Q: What does r²SCAN+rVV10 give for Ca2Rh3Bi5 (#72)?
A: The magnetic moment per atom is 0.00 μB per atom.

Task: estimate the rev-vdW-DF2 result for NaMgSb (P4/nmm).
Answer: magnetic moment per atom 0.00 μB per atom

Q: What does r²SCAN+rVV10 give for HgPt2Te3 (#164)?
A: The magnetic moment per atom is 0.00 μB per atom.

Q: What does DFT-r2SCAN give for SrFeO4 (I41/a)?
A: The magnetic moment per atom is 0.00 μB per atom.

Q: What does DFT-r2SCAN give for YSbSe3 (#11)?
A: The magnetic moment per atom is 0.00 μB per atom.

Task: estimate the DFT-HSE06 result for Ba3Nb4O12 (#229).
Answer: magnetic moment per atom 0.03 μB per atom

Task: estimate the DFT-r2SCAN result for Zr2Se (#194).
Answer: magnetic moment per atom 0.00 μB per atom

Task: estimate the DFT-r2SCAN result for Ru6Ga5Ge (P-3m1).
Answer: magnetic moment per atom 0.00 μB per atom

Task: estimate the DFT-r2SCAN result for CaZr(BO3)2 (R-3).
Answer: magnetic moment per atom 0.00 μB per atom

Task: estimate the r²SCAN+rVV10 result for Sr3InP3 (Pnma).
Answer: magnetic moment per atom 0.00 μB per atom

Task: estimate the DFT-HSE06 result for Sr6CeO8 (#225).
Answer: magnetic moment per atom 0.00 μB per atom

Task: estimate the DFT-r2SCAN result for NbMo (#221).
Answer: magnetic moment per atom 0.00 μB per atom

Task: estimate the DFT-r2SCAN result for C14 Laves phase KAu2 (P63/mmc).
Answer: magnetic moment per atom 0.00 μB per atom

Task: estimate the r²SCAN+rVV10 result for Ag2GeTeS2 (#9).
Answer: magnetic moment per atom 0.00 μB per atom

Q: What does r²SCAN+rVV10 give for Cd5Te4S (#160)?
A: The magnetic moment per atom is 0.00 μB per atom.

Task: estimate the DFT-r2SCAN result for O1-LiTiS2 (remark: the magnetic order is undecided).
Answer: magnetic moment per atom 0.22 μB per atom

Task: estimate the DFT-r2SCAN result for EuTm2O4 (#62) (remark: 4f moments left out; the magnetic order is undecided).
Answer: magnetic moment per atom 0.00 μB per atom

Q: What does DFT-r2SCAN give for Sm5Ir2Bi (#140) (remark: 4f moments left out)?
A: The magnetic moment per atom is 0.00 μB per atom.

Task: estimate the DFT-r2SCAN result for TlMo6O17 (P-3m1).
Answer: magnetic moment per atom 0.00 μB per atom

Q: What does DFT-r2SCAN give for BaFe2As2 (I4/mmm)?
A: The magnetic moment per atom is 0.00 μB per atom.

Q: What does DFT-HSE06 give for KBrO4 (#62)?
A: The magnetic moment per atom is 0.00 μB per atom.

Q: What does DFT-r2SCAN give for MgMnO4 (#63)?
A: The magnetic moment per atom is 0.17 μB per atom.

Q: What does DFT-HSE06 give for ZrSnO4 (#65)?
A: The magnetic moment per atom is 0.00 μB per atom.

Q: What does DFT-HSE06 give for LaSnO (#129)?
A: The magnetic moment per atom is 0.00 μB per atom.